{"compound": "the reaction Zr(C2H5)Cl3* + H* → ZrCl3* + C2H6* on Al-terminated D023-ZrAl3(110)", "method": "rev-vdW-DF2", "remark": "this method puts whole depositions too far uphill", "ΔE_rxn (species adsorbed separately) [eV]": 0.27}
{"compound": "SnO2 (amorphous)", "system": "reaction Sn-O + H2 → Sn-H + H-O of one molecule with one Sn-O bond, for one representative 2.03 Å Sn–O bond, attacked Sn coordinated by 6 O, leaving O by 3 Sn, at 107° and 127° to the breaking bond", "method": "r²SCAN+rVV10", "remark": "this method missed its lab check on reaction energies; a learned potential made the glass; other bonds change too; the search is unsure in glasses with a metal; reducing the cations instead may be far more favourable; the attacked bond doesn't fully break", "ΔE_rxn (vs. free molecule + empty glass, negative = favourable) [eV]": 1.07}
{"compound": "non-crystalline SiC hydrogenated to 42 at.% H (cell formula Si40C44H60)", "system": "reaction Si-C + H2S → Si-SH + H-C of one molecule with one Si-C bond, scission of one typical 1.86 Å bond, first shell of attacked Si: 1 H + 3 C, of departing C: 4 Si, Si–C–Si angles involving this bond 95°, 104° and 109°", "method": "rev-vdW-DF2 on r²SCAN+rVV10 geometries", "remark": "the same calculation in r2SCAN+rVV10 missed its lab check on reaction energies; the glass is a bond-switching model", "ΔE_rxn (vs. free molecule + empty glass, negative = favourable) [eV]": 1.49}
{"compound": "bond scission in Mo(NH3)(PF3)2* to give Mo(NH3)(PF3)* and PF3* on a β-Mo2N(001) slab terminated by Mo and N atoms", "method": "RPBE//rev-vdW-DF2", "remark": "this method puts whole depositions too far uphill", "ΔE_rxn (species adsorbed separately) [eV]": 0.18}
{"compound": "a-InGaZnO4 with 6.9 OH/nm²", "system": "reaction O-SnBr3* + H2O → O-SnBr2(OH)* + HBr (co-reactant's ligand exchange; following O-H* + SnBr4 → O-SnBr3* + HBr; the grafted Sn is bonded to three O of the surface), surface supercell of 1.16 nm²", "method": "ωB97M-V//r²SCAN+rVV10", "remark": "not checked against measurements; one patch of a glass that a learned potential made; other bonds change too", "reaction energy from separated reactants to separated products [eV]": 0.84, "product-complex energy relative to the separated reactants (products adsorbed, not yet desorbed) [eV]": 0.50, "energy required to desorb the gaseous product [eV]": 0.34}
{"compound": "otherwise hydrogen-covered germanium (001)-(2×1) surface", "system": "reaction Ga(CH3)2* + H* → GaCH3* + CH4(g) (elimination from an adsorbed fragment; the group's CH3 leaves with the other site's H) at the two atoms of one dimer (Ge-Ga(CH3)2 and Ge-H), surface supercell of 2.56 nm²", "method": "rev-vdW-DF2//r²SCAN+rVV10", "remark": "not checked against measurements", "reaction energy with products at infinite separation [eV]": 0.44, "reaction energy with products still adsorbed [eV]": 0.32, "energy required to desorb the gaseous product [eV]": 0.12}
{"compound": "reaction CH2C* → CH2* + C* on Al/Cu-terminated η2-CuAl(001) (axes b < c < a)", "method": "r²SCAN+rVV10//rev-vdW-DF2", "remark": "not checked against measurements", "ΔE_rxn (species adsorbed separately) [eV]": 0.31}
{"compound": "SiH4* → SiH3* + H* on a NiSi(111) slab (Ni/Si-terminated) with a preadsorbed EtCp coverage of 1.9 nm⁻²", "system": "A = 1.54 nm²", "method": "RPBE//rev-vdW-DF2", "remark": "not checked against measurements; an adsorbed state may be short-lived", "ΔE_rxn (species adsorbed separately) [eV]": -1.17}
{"compound": "Ta3N5 (amorphous)", "system": "reaction Ta-N + CH3OH → Ta-OCH3 + H-N of one molecule with one Ta-N bond, one representative scissile bond (2.2 Å), attacked Ta centre bound to 6 N, leaving-group N bound to 4 Ta at 97°, 112° and 122° to the scissile bond", "method": "PBE0-D3(BJ) on r²SCAN+rVV10 geometries", "remark": "the same calculation in r2SCAN+rVV10 missed its lab check on reaction energies; a learned potential made the glass; other bonds change too; the search is unsure in glasses with a metal; the molecule splits at another bond first", "ΔE_rxn (vs. free molecule + empty glass, negative = favourable) [eV]": 3.42}
{"compound": "the reaction CH3CH* + O* → CH3C* + OH* on Ir(100)", "method": "RPBE//rev-vdW-DF2", "remark": "not checked against measurements", "ΔE_rxn (species adsorbed separately) [eV]": -0.81}
{"compound": "otherwise bare Si(001)-(2×1)", "system": "reaction SiH2Cl* → SiH2* + Cl* (decomposition of an adsorbed fragment; the group's Cl moves to a surface Si atom that is three or more bonds from its site, and its Si atom bonds to a surface Si atom that is two bonds from its site) at the two atoms of one dimer (Si-SiH2Cl and Ge-Cl), surface supercell of 2.36 nm²", "method": "r²SCAN+rVV10", "remark": "not checked against measurements; a state with two lone dangling bonds may have a lower, spin-polarized form; the reference surface relaxed to a lower form", "reaction energy [eV]": -0.58}
{"compound": "N2H4* → NH2NH* + H* on Mo(110) precovered with 1.1 C6H6/nm²", "system": "A = 1.75 nm²", "method": "r²SCAN+rVV10//rev-vdW-DF2", "remark": "not checked against measurements", "ΔE_rxn (species adsorbed separately) [eV]": -1.50}